Calculations on the aqueous equilibrium [Zr(OH)2(H2O)6]²⁺ + NH2OH ⇌ [Zr(NH2O)(OH)(H2O)5]²⁺ + 2 H2O (ligand, in any protonation state: hydroxylamine) with ωB97M-V/SMD//B3LYP-D4 with no outer waters (remark: not checked against measurements, and ωB97M-V/SMD's mean absolute error on binding constants is 8.1 log units) yield a log K<sub>eq</sub> at 25 °C of 7.3 and a standard Gibbs free energy of reaction at 25 °C of -41.8 kJ/mol.